First-principles data

r2SCAN meta-GGA predicts that the (101) surface of MnRhGe (Pnma) has a surface energy σ of 1.41 J/m2.
r2SCAN+rVV10 predicts that AlZnHgCuTe4(010) surface (Pc) has a surface energy σ of 0.33 J/m2.
r2SCAN meta-GGA gives CdCu2GeTeS3(001) surface (Cm) (remark: may be polar) a surface energy σ of 0.80 J/m2.
r2SCAN+rVV10 gives InScMgS4(110) surface (Imma) a surface energy σ of 0.73 J/m2.